Calculated properties

According to DFT-PBEsol, neutral Cu_Rh in CuRh (No. 129) (32-atom supercell) has a density of states N(E) averaged over approximately EF ± 0.4 eV of 0.978 states/eV per atom.
At the HSE03 level, Hf_Zr (site 2 of 2) in AuZr4C2As (No. 187) (1 out of 16) shows a density of states N(E) averaged over approximately EF ± 0.4 eV of 0.440 states/eV per atom.